Computed values

an isolated pair of neutral Li and Cs atoms, lowest electronic state found | scalar-relativistic r2SCAN | E$_{HOMO}$ at R = 1.4 Å -2.28 eV | E$_{HOMO}$ at R = 1.5 Å -2.27 eV | E$_{HOMO}$ at R = 1.6 Å -2.27 eV | E$_{HOMO}$ at R = 1.8 Å -2.26 eV | E$_{HOMO}$ at R = 2 Å -2.22 eV | E$_{HOMO}$ at R = 2.2 Å -2.91 eV